* Cs4CaF5 (I4/m), neutral interstitial calcium, 30-atom cell, from the pure elements: r²SCAN energy of formation 2.43 eV